First-principles data

We ran ωB97X-D3(BJ) on the gas-phase reaction Zr(N(CH3)2)4 + Si(NH2)4 → Zr(NHSi(NH2)3)(N(CH3)2)3 + HN(CH3)2 (second reactant: a molecular model of an amino group; surface modeled: silicon nitride) (remark: the new group bends back onto the metal, which a surface may not allow) and found that its entropy of reaction at 298 K and 1 bar is 2.0 J/(mol K) and its ΣZPE(products) − ΣZPE(reactants) is 3.5 kJ/mol.

When the formation of SiH₃ and HCl from SiH₃Cl and a free H atom via gas-phase abstraction is calculated with ωB97X-D3(BJ), the entropy of reaction at 298 K and 1 bar is 38.5 J/(mol K) and the ΣZPE(products) − ΣZPE(reactants) is 4.5 kJ/mol.

We ran ωB97X-D3(BJ) on the gas-phase ligand exchange Si(CH3)3(N(CH3)2) + BH3 → SiH(CH3)3 + BH2N(CH3)2 and found that its entropy of reaction at 298 K and 1 bar is 1.2 J/(mol K) and its ΣZPE(products) − ΣZPE(reactants) is 11.4 kJ/mol.

We ran ωB97X-D3(BJ) on the gas-phase silylation Ir(acac)(CO)2 + SiH2Cl2 → Ir(SiHCl2)(CO)2 + Hacac (Hacac: acetylacetone (enol), acac: acetylacetonate) and found that its entropy of reaction at 298 K and 1 bar is 36.0 J/(mol K) and its ΣZPE(products) − ΣZPE(reactants) is 2.3 kJ/mol.

We ran ωB97X-D3(BJ) on the gas-phase protolysis MoOCl4 + (CH3)3CNH2 → MoO((CH3)3CNH)Cl3 + HCl and found that its entropy of reaction at 298 K and 1 bar is -30.4 J/(mol K) and its ΣZPE(products) − ΣZPE(reactants) is -11.0 kJ/mol.

We ran ωB97X-D3(BJ) on the vapor-phase conversion of Al(CH₃)₃ to Al(N(CH₃)₂)(CH₃)₂ by protonolysis with HN(CH₃)₂ (byproduct CH₄) and found that its entropy of reaction at 298 K and 1 bar is -38.0 J/(mol K) and its ΣZPE(products) − ΣZPE(reactants) is -0.2 kJ/mol.

When the gas-phase ligand exchange Al(CH3)2Cl + Al(C2H5)3 → Al(C2H5)(CH3)2 + Al(C2H5)2Cl is calculated with ωB97X-D3(BJ), the entropy of reaction at 298 K and 1 bar is 6.7 J/(mol K) and the ΣZPE(products) − ΣZPE(reactants) is 0.6 kJ/mol.

When the gas-phase protolysis CuCl + (CH3)2NNH2 → Cu(CH3N(CH3)NH) + HCl is calculated with ωB97X-D3(BJ), the entropy of reaction at 298 K and 1 bar is -10.9 J/(mol K) and the ΣZPE(products) − ΣZPE(reactants) is -14.6 kJ/mol.